Calculated properties

Q: What does r2SCAN give for CaFeOSe (Pnma, no. 62)?
A: The hole effective mass along the b axis is 14 m_0.

Task: estimate the r2SCAN result for PbLa₃O₆ (R3̄, no. 148).
Answer: in-plane (ab) hole effective mass 7.6 m_0 and effective mass of holes in the c direction 8.9 m_0

Q: What does r²SCAN+rVV10 give for C₁₂H₁₄N₂O₁₀U (P1̄, no. 2)?
A: The effective hole mass at 7 degrees from the direction perpendicular to the a–c plane is 6.2 m_0 and the mh* (7° from c) is 23 m_0.

Task: estimate the r²SCAN+rVV10 result for C₈H₇BrN₂ (P2₁/c, no. 14).
Answer: hole effective mass along the b axis 11 m_0, hole band mass in a direction inclined at 35° to [100] 20 m_0 and effective mass of holes in a direction inclined at 16° to [101] 32 m_0

Q: What does r2SCAN give for CuMgF6 (P312)?
A: The in-plane (ab) hole effective mass is 4.2 m_0 and the effective mass of holes in the c direction is 3.4 m_0.

Task: estimate the r²SCAN+rVV10 result for C₁₂H₁₄N₂O₆S (C2/c, no. 15).
Answer: hole effective mass along the b axis 2.6 m_0 and effective mass of holes in the c direction 39 m_0

Q: What does r²SCAN+rVV10 give for HgZnSeS (R3m, no. 160)?
A: The in-plane (ab) hole effective mass is 0.48 m_0 and the effective mass of holes in the c direction is 1.3 m_0.

Q: What does r²SCAN+rVV10 give for BaGdAgSeS₂ (Cmcm, no. 63)?
A: The hole mass along the a-axis is 0.59 m_0, the effective mass of holes in the c direction is 0.84 m_0 and the hole effective mass along the b axis is 2.2 m_0.

Q: What does r²SCAN+rVV10 give for BiF₅ (bismuth pentafluoride) (C2/c, no. 15)?
A: The effective mass of holes in a direction inclined at 2° to [101̄] is 5.3 m_0.

Q: What does r2SCAN give for Na₄Pm₃SmS₈ (R3̄m, no. 166)?
A: The in-plane (ab) hole effective mass is 1.8 m_0 and the effective mass of holes in the c direction is 1.0 m_0.

Task: estimate the r2SCAN result for Na₂CdF₄ (Pbam, no. 55).
Answer: hole effective mass along the b axis 4.1 m_0, effective mass of holes in the c direction 7.3 m_0 and hole mass along the a-axis 17 m_0

Q: What does r²SCAN+rVV10 give for Zn₄MnSe₅ (I4̄, no. 82)?
A: The in-plane (ab) hole effective mass is 1.1 m_0 and the effective mass of holes in the c direction is 0.87 m_0.